Q: What does harmonic transition-state theory on r2SCAN+rVV10//rev-vdW-DF2 give for the reaction C2* → 2 C* on Si-terminated NbSi2(10-12) (remark: the same calculation in rev-vdW-DF2 missed its lab check on barriers; the saddle has no imaginary mode on a rigid slab)?
A: The log10 of the rate constant of the forward reaction in s⁻¹ at 200 °C is -3.3, the log10 of the rate constant of the forward reaction in s⁻¹ at 300 °C is -0.4, the log10 of the rate constant of the forward reaction in s⁻¹ at 400 °C is 1.5 and the log10 of the backward rate constant in site⁻¹ s⁻¹ at 300 °C and unit coverages is 2.8.

Task: estimate the harmonic transition-state theory on rev-vdW-DF2 result for the surface reaction CH3CC* + O* ⟶ CH2CC* + OH* on the Mo(110) slab (remark: this method missed its lab check on barriers).
Answer: log10 of the forward reaction rate per site in s⁻¹ at unit coverages and 200 °C -4.2, log10 of the forward reaction rate per site in s⁻¹ at unit coverages and 300 °C -1.3, log10 of the forward reaction rate per site in s⁻¹ at unit coverages and 400 °C 0.8 and log10 of the backward rate constant in site⁻¹ s⁻¹ at 300 °C and unit coverages 9.6

Task: estimate the harmonic transition-state theory on r2SCAN+rVV10//rev-vdW-DF2 result for the reaction Hf(CH3NCH2)(N(CH3)2)3* → Hf(N(CH3)2)3* + CH3NCH2* on Hf/N-terminated HfN(100) (remark: the same calculation in rev-vdW-DF2 missed its lab check on barriers; the program warned about an electronic state; no saddle, as the path falls straight to the products).
Answer: log10 of the rate constant of the forward reaction in s⁻¹ at 200 °C -0.6, log10 of the rate constant of the forward reaction in s⁻¹ at 300 °C 1.7, log10 of the rate constant of the forward reaction in s⁻¹ at 400 °C 3.4 and log10 of the backward rate constant in site⁻¹ s⁻¹ at 300 °C and unit coverages 4.8

Task: estimate the harmonic transition-state theory on RPBE//rev-vdW-DF2 result for the reaction TiCpCl* → TiCl* + (Cp)* on Si-terminated C54-TiSi2(111) (remark: the saddle is mainly another motion than the bond's breaking).
Answer: log10 of the rate constant of the forward reaction in s⁻¹ at 200 °C 1.2, log10 of the rate constant of the forward reaction in s⁻¹ at 300 °C 3.3 and log10 of the rate constant of the forward reaction in s⁻¹ at 400 °C 4.8

Q: What does harmonic transition-state theory on RPBE//rev-vdW-DF2 give for loss of one Cl atom from adsorbed AlHCl2 to the surface, forming AlHCl* and Cl*, on Al-terminated Al3Ta(110)?
A: The log10 of the rate constant of the forward reaction in s⁻¹ at 200 °C is 7.6, the log10 of the rate constant of the forward reaction in s⁻¹ at 300 °C is 8.6, the log10 of the rate constant of the forward reaction in s⁻¹ at 400 °C is 9.2, the log10 of the backward rate constant in site⁻¹ s⁻¹ at 300 °C and unit coverages is 12.1 and the log10 of the reaction probability per incident gas molecule at 300 °C is 0.0.

Task: estimate the harmonic transition-state theory on RPBE//rev-vdW-DF2 result for the reaction CHOH* → HCO* + H* on Al/Rh-terminated RhAl(110).
Answer: log10 of the rate constant of the forward reaction in s⁻¹ at 200 °C 10.4, log10 of the rate constant of the forward reaction in s⁻¹ at 300 °C 10.8, log10 of the rate constant of the forward reaction in s⁻¹ at 400 °C 11.1 and log10 of the backward rate constant in site⁻¹ s⁻¹ at 300 °C and unit coverages 4.6

Q: What does harmonic transition-state theory on RPBE//rev-vdW-DF2 give for loss of one H atom from adsorbed CH2CH to the surface, forming CH2C* and H*, on Si-terminated Mo3Si(110)?
A: The log10 of the rate constant of the forward reaction in s⁻¹ at 200 °C is 6.7, the log10 of the rate constant of the forward reaction in s⁻¹ at 300 °C is 7.8, the log10 of the rate constant of the forward reaction in s⁻¹ at 400 °C is 8.6 and the log10 of the backward rate constant in site⁻¹ s⁻¹ at 300 °C and unit coverages is 10.5.

Q: What does harmonic transition-state theory on RPBE//rev-vdW-DF2 give for the reaction Si(CH3)(OC(CH3)(CHC(CH3)(O)))* → acac* + SiCH3* on Cu(111) (acac: acetylacetonate)?
A: The log10 of the rate constant of the forward reaction in s⁻¹ at 200 °C is 4.0, the log10 of the rate constant of the forward reaction in s⁻¹ at 300 °C is 5.5, the log10 of the rate constant of the forward reaction in s⁻¹ at 400 °C is 6.5 and the log10 of the backward rate constant in site⁻¹ s⁻¹ at 300 °C and unit coverages is 8.4.

Q: What does harmonic transition-state theory on RPBE//rev-vdW-DF2 give for the Langmuir–Hinshelwood reaction of Ta(NH)F5* with H* yielding Ta(NH)F4* and HF* on N-terminated epsilon-TaN(10-11) (remark: freeing the products takes more than this barrier; the barrier may be far too high, as the path may not begin at the reactant's lowest pose; only an estimate, as no saddle converged; a reactant or product has no intact minimum)?
A: The log10 of the forward reaction rate per site in s⁻¹ at unit coverages and 200 °C is -2.8, the log10 of the forward reaction rate per site in s⁻¹ at unit coverages and 300 °C is -0.1 and the log10 of the forward reaction rate per site in s⁻¹ at unit coverages and 400 °C is 1.8.

Task: estimate the harmonic transition-state theory on optB88-vdW//rev-vdW-DF2 result for the reaction MoNCl4* + H* → MoNCl3* + HCl* on Mo/N-terminated β-Mo2N(001) (remark: the same calculation in rev-vdW-DF2 missed its lab check on barriers; the saddle is only one stage's, and another may be higher; DFT didn't follow the whole path; the saddle is mainly another motion than the bond's breaking).
Answer: log10 of the forward reaction rate per site in s⁻¹ at unit coverages and 200 °C -13.4, log10 of the forward reaction rate per site in s⁻¹ at unit coverages and 300 °C -8.7, log10 of the forward reaction rate per site in s⁻¹ at unit coverages and 400 °C -5.4 and log10 of the backward rate constant in site⁻¹ s⁻¹ at 300 °C and unit coverages -1.5

Task: estimate the harmonic transition-state theory on RPBE//rev-vdW-DF2 result for the reaction SiH3OC(CH3)(CHC(CH3)(O))* → acac* + SiH3* on Co(0001) (acac: acetylacetonate) (remark: a lower, chelated state may have been missed; the path may rise further; it probably has a faster way to split; only an estimate, as no saddle converged; further bonds break past the saddle; the reactant is unbound in this method, so this means little).
Answer: log10 of the rate constant of the forward reaction in s⁻¹ at 200 °C 13.0, log10 of the rate constant of the forward reaction in s⁻¹ at 300 °C 13.1 and log10 of the rate constant of the forward reaction in s⁻¹ at 400 °C 13.1

Q: What does harmonic transition-state theory on rev-vdW-DF2 give for the ligand-loss step on N/Ti-terminated TiN(100) (Ti(HN(CH3)2)(NH)* → Ti(NH)* + HN(CH3)2*) (remark: this method missed its lab check on barriers)?
A: The log10 of the rate constant of the forward reaction in s⁻¹ at 200 °C is 2.9, the log10 of the rate constant of the forward reaction in s⁻¹ at 300 °C is 4.5, the log10 of the rate constant of the forward reaction in s⁻¹ at 400 °C is 5.7 and the log10 of the backward rate constant in site⁻¹ s⁻¹ at 300 °C and unit coverages is 8.6.

Q: What does harmonic transition-state theory on rev-vdW-DF2 give for SiH2OH* → SiH2* + OH* on W(110) (remark: this method missed its lab check on barriers)?
A: The log10 of the rate constant of the forward reaction in s⁻¹ at 200 °C is 6.1, the log10 of the rate constant of the forward reaction in s⁻¹ at 300 °C is 7.2, the log10 of the rate constant of the forward reaction in s⁻¹ at 400 °C is 7.9 and the log10 of the backward rate constant in site⁻¹ s⁻¹ at 300 °C and unit coverages is 5.3.

Q: What does harmonic transition-state theory on optB88-vdW//rev-vdW-DF2 give for the reaction CO2* → CO* + O* on Pt(111) (remark: the same calculation in rev-vdW-DF2 missed its lab check on barriers)?
A: The log10 of the rate constant of the forward reaction in s⁻¹ at 200 °C is -1.5, the log10 of the rate constant of the forward reaction in s⁻¹ at 300 °C is 0.6, the log10 of the rate constant of the forward reaction in s⁻¹ at 400 °C is 2.1, the log10 of the backward rate constant in site⁻¹ s⁻¹ at 300 °C and unit coverages is 4.4 and the log10 of the reaction probability per incident gas molecule at 300 °C is -11.4.

Q: What does harmonic transition-state theory on r2SCAN+rVV10//rev-vdW-DF2 give for the reaction AlF* + H* → Al* + HF* on Al/Co-terminated CoAl(110) (remark: the same calculation in rev-vdW-DF2 missed its lab check on barriers; the slab's lower magnetic state isn't used)?
A: The log10 of the forward reaction rate per site in s⁻¹ at unit coverages and 200 °C is -19.1, the log10 of the forward reaction rate per site in s⁻¹ at unit coverages and 300 °C is -13.4, the log10 of the forward reaction rate per site in s⁻¹ at unit coverages and 400 °C is -9.3 and the log10 of the backward rate constant in site⁻¹ s⁻¹ at 300 °C and unit coverages is 12.3.

Q: What does harmonic transition-state theory on optB88-vdW//rev-vdW-DF2 give for the reaction cyclo[CCHCHCHCHCH]* → CHCHCHCHCHC* on Ru/Si-terminated CsCl-type RuSi(110) (remark: the same calculation in rev-vdW-DF2 missed its lab check on barriers)?
A: The log10 of the rate constant of the forward reaction in s⁻¹ at 200 °C is -2.9, the log10 of the rate constant of the forward reaction in s⁻¹ at 300 °C is -0.2, the log10 of the rate constant of the forward reaction in s⁻¹ at 400 °C is 1.8 and the 300 °C reverse rate constant, log10(k/s⁻¹) is 9.2.

Task: estimate the harmonic transition-state theory on r2SCAN+rVV10//rev-vdW-DF2 result for the reaction cyclo[CH2CH2CH2CH2CH]* → cyclo[CH2CH2CH2CHCH]* + H* on Si-terminated TiSi(210) (axes b < c < a) (remark: the same calculation in rev-vdW-DF2 missed its lab check on barriers).
Answer: log10 of the rate constant of the forward reaction in s⁻¹ at 200 °C 8.0, log10 of the rate constant of the forward reaction in s⁻¹ at 300 °C 8.9, log10 of the rate constant of the forward reaction in s⁻¹ at 400 °C 9.5 and log10 of the backward rate constant in site⁻¹ s⁻¹ at 300 °C and unit coverages 9.2

Task: estimate the harmonic transition-state theory on rev-vdW-DF2 result for loss of one H atom from adsorbed CH2CCH to the surface, forming CHCCH* and H*, on Si-terminated CoSi2(111) (remark: this method missed its lab check on barriers).
Answer: log10 of the rate constant of the forward reaction in s⁻¹ at 200 °C 0.6, log10 of the rate constant of the forward reaction in s⁻¹ at 300 °C 2.9, log10 of the rate constant of the forward reaction in s⁻¹ at 400 °C 4.5 and log10 of the backward rate constant in site⁻¹ s⁻¹ at 300 °C and unit coverages 4.9

Q: What does harmonic transition-state theory on RPBE//rev-vdW-DF2 give for CF* → C* + F* on Rh(211)?
A: The log10 of the rate constant of the forward reaction in s⁻¹ at 200 °C is 3.9, the log10 of the rate constant of the forward reaction in s⁻¹ at 300 °C is 5.5, the log10 of the rate constant of the forward reaction in s⁻¹ at 400 °C is 6.7 and the log10 of the backward rate constant in site⁻¹ s⁻¹ at 300 °C and unit coverages is 1.0.

Task: estimate the harmonic transition-state theory on rev-vdW-DF2 result for CH3CH(CH3)NH* → CH3CH(CH3)N* + H* on Ni/Si-terminated NiSi(111) (remark: this method missed its lab check on barriers).
Answer: log10 of the rate constant of the forward reaction in s⁻¹ at 200 °C 6.6, log10 of the rate constant of the forward reaction in s⁻¹ at 300 °C 7.6, log10 of the rate constant of the forward reaction in s⁻¹ at 400 °C 8.4 and log10 of the backward rate constant in site⁻¹ s⁻¹ at 300 °C and unit coverages 4.4

Task: estimate the harmonic transition-state theory on optB88-vdW//rev-vdW-DF2 result for breakdown of CH3NCH already adsorbed on Al/Ni-terminated NiAl(110) into CH3N* and CH* (remark: the same calculation in rev-vdW-DF2 missed its lab check on barriers).
Answer: log10 of the rate constant of the forward reaction in s⁻¹ at 200 °C 3.0, log10 of the rate constant of the forward reaction in s⁻¹ at 300 °C 4.8, log10 of the rate constant of the forward reaction in s⁻¹ at 400 °C 6.0 and log10 of the backward rate constant in site⁻¹ s⁻¹ at 300 °C and unit coverages 1.9

Task: estimate the harmonic transition-state theory on optB88-vdW//rev-vdW-DF2 result for the reaction Al(N(CH3)2)2(EtCp)* → Al(N(CH3)2)(EtCp)* + N(CH3)2* on Al/Ir-terminated IrAl(110) (remark: the same calculation in rev-vdW-DF2 missed its lab check on barriers).
Answer: log10 of the rate constant of the forward reaction in s⁻¹ at 200 °C 1.7, log10 of the rate constant of the forward reaction in s⁻¹ at 300 °C 3.7, log10 of the rate constant of the forward reaction in s⁻¹ at 400 °C 5.1, log10 of the backward rate constant in site⁻¹ s⁻¹ at 300 °C and unit coverages 3.2 and log10 of the reaction probability per incident gas molecule at 300 °C 0.0

Q: What does harmonic transition-state theory on rev-vdW-DF2 give for the reaction Al(CH3)BrCl* → Al(CH3)Cl* + Br* on Al-terminated γ-TiAl(110) (remark: this method missed its lab check on barriers)?
A: The log10 of the rate constant of the forward reaction in s⁻¹ at 200 °C is 11.2, the log10 of the rate constant of the forward reaction in s⁻¹ at 300 °C is 11.4, the log10 of the rate constant of the forward reaction in s⁻¹ at 400 °C is 11.6, the log10 of the backward rate constant in site⁻¹ s⁻¹ at 300 °C and unit coverages is 12.0 and the log10 of the reaction probability per incident gas molecule at 300 °C is 0.0.

Task: estimate the harmonic transition-state theory on r2SCAN+rVV10//rev-vdW-DF2 result for the surface reaction CH3NC(CH3)O* + O* ⟶ CH3NC(CH2)O* + OH* on the Ru(10-11) slab (remark: the same calculation in rev-vdW-DF2 missed its lab check on barriers; the barrier may be too low, as DFT didn't follow the whole path).
Answer: log10 of the forward reaction rate per site in s⁻¹ at unit coverages and 200 °C 0.9, log10 of the forward reaction rate per site in s⁻¹ at unit coverages and 300 °C 2.9, log10 of the forward reaction rate per site in s⁻¹ at unit coverages and 400 °C 4.3 and log10 of the backward rate constant in site⁻¹ s⁻¹ at 300 °C and unit coverages 5.0

Q: What does harmonic transition-state theory on r2SCAN+rVV10//rev-vdW-DF2 give for CNH_ads → CN_ads + H_ads on silicon-terminated tetragonal WSi2(112) (remark: the same calculation in rev-vdW-DF2 missed its lab check on barriers; the surface itself rearranges)?
A: The log10 of the rate constant of the forward reaction in s⁻¹ at 200 °C is 2.8, the log10 of the rate constant of the forward reaction in s⁻¹ at 300 °C is 4.9 and the log10 of the rate constant of the forward reaction in s⁻¹ at 400 °C is 6.3.

Q: What does harmonic transition-state theory on optB88-vdW//rev-vdW-DF2 give for the reaction SiICH2CHCH2* → CH2CHCH2* + SiI* on Co/Si-terminated CoSi(100) (remark: the same calculation in rev-vdW-DF2 missed its lab check on barriers)?
A: The log10 of the rate constant of the forward reaction in s⁻¹ at 200 °C is 2.7, the log10 of the rate constant of the forward reaction in s⁻¹ at 300 °C is 4.5, the log10 of the rate constant of the forward reaction in s⁻¹ at 400 °C is 5.7 and the log10 of the backward rate constant in site⁻¹ s⁻¹ at 300 °C and unit coverages is 5.5.

Task: estimate the harmonic transition-state theory on rev-vdW-DF2 result for the reaction CHCHCHC* → CHCHCH* + C* on Si-terminated tetragonal MoSi2(112) (remark: this method missed its lab check on barriers).
Answer: log10 of the rate constant of the forward reaction in s⁻¹ at 200 °C -6.5, log10 of the rate constant of the forward reaction in s⁻¹ at 300 °C -3.1 and log10 of the rate constant of the forward reaction in s⁻¹ at 400 °C -0.7

Task: estimate the harmonic transition-state theory on rev-vdW-DF2 result for the elementary step cyclo[C(CHCH)CHCHCHCH]* + O* -> cyclo[C(CHCH)CCHCHCH]* + OH* on the Ir(211) surface (remark: this method missed its lab check on barriers).
Answer: log10 of the forward reaction rate per site in s⁻¹ at unit coverages and 200 °C -5.7, log10 of the forward reaction rate per site in s⁻¹ at unit coverages and 300 °C -2.4, log10 of the forward reaction rate per site in s⁻¹ at unit coverages and 400 °C -0.1 and log10 of the backward rate constant in site⁻¹ s⁻¹ at 300 °C and unit coverages -2.8

Q: What does harmonic transition-state theory on RPBE//rev-vdW-DF2 give for TaF* + H* → Ta* + HF* on the silicon-terminated (10-12) surface of TaSi2 (remark: only an estimate, as no saddle converged)?
A: The log10 of the forward reaction rate per site in s⁻¹ at unit coverages and 200 °C is -13.2, the log10 of the forward reaction rate per site in s⁻¹ at unit coverages and 300 °C is -8.2 and the log10 of the forward reaction rate per site in s⁻¹ at unit coverages and 400 °C is -4.7.

Task: estimate the harmonic transition-state theory on rev-vdW-DF2 result for SiH2 transfer from adsorbed cyclo[CH(SiH2)CHCHCHCH] to the Si-terminated IrSi(011) surface (indexed with b < a < c) to leave adsorbed Cp (remark: this method missed its lab check on barriers; the saddle is mainly another motion than the bond's breaking).
Answer: log10 of the rate constant of the forward reaction in s⁻¹ at 200 °C 6.5, log10 of the rate constant of the forward reaction in s⁻¹ at 300 °C 7.6, log10 of the rate constant of the forward reaction in s⁻¹ at 400 °C 8.5 and log10 of the backward rate constant in site⁻¹ s⁻¹ at 300 °C and unit coverages 9.4

Task: estimate the harmonic transition-state theory on optB88-vdW//rev-vdW-DF2 result for the reaction Hf(CH3NCH2)(N(CH3)2)* → Hf(N(CH3)2)* + CH3NCH2* on Si-terminated HfSi(210) (axes b < c < a) (remark: the same calculation in rev-vdW-DF2 missed its lab check on barriers).
Answer: log10 of the rate constant of the forward reaction in s⁻¹ at 200 °C -3.8, log10 of the rate constant of the forward reaction in s⁻¹ at 300 °C -0.6, log10 of the rate constant of the forward reaction in s⁻¹ at 400 °C 1.6 and log10 of the backward rate constant in site⁻¹ s⁻¹ at 300 °C and unit coverages 11.5

Task: estimate the harmonic transition-state theory on r2SCAN+rVV10//rev-vdW-DF2 result for the reaction ScCp2Cl* + H* → ScCpCl* + CpH* on Sc/Si-terminated ScSi(010) (axes c < a < b) (remark: the same calculation in rev-vdW-DF2 missed its lab check on barriers; the saddle is only one stage's, and another may be higher; DFT didn't follow the whole path).
Answer: log10 of the forward reaction rate per site in s⁻¹ at unit coverages and 200 °C -2.2, log10 of the forward reaction rate per site in s⁻¹ at unit coverages and 300 °C 0.5 and log10 of the forward reaction rate per site in s⁻¹ at unit coverages and 400 °C 2.4